DFT results

1. α-cristobalite SiO2(101) slab bearing 4.9 single silanols (≡Si-OH) per square nanometer of surface, band of the O-H stretch of hydrogen-bonded OH bonded to Si (the higher in wavenumber of 2 such; one mode per cell) at the reacting site after the step O-H* + Hf(OiPr)4 → O-Hf(OiPr)3* + iPrOH, 1.6 nm² cell: r²SCAN+rVV10 (remark: such values missed their lab check in r2SCAN+rVV10; the product may have lower forms) harmonic wavenumber 3475 cm-1, harmonic wavenumber with D in place of H 2538 cm-1